{"compound": "gaseous Zr(CH2Ph)Cl3", "system": "name: (benzyl)trichlorozirconium", "method": "ωB97M-V//ωB97X-D3(BJ)", "Zr 4d share of the extra electron's orbital in the rearranged anion [%]": 49, "C 2p share of the extra electron's orbital in the rearranged anion [%]": 30, "Cl 3p share of the extra electron's orbital in the rearranged anion [%]": 9, "share of the extra electron's orbital in the rearranged anion that lies outside the free atoms' occupied shells [%]": 8, "root-mean-square radius of the extra electron's orbital in the rearranged anion [Å]": 2.2}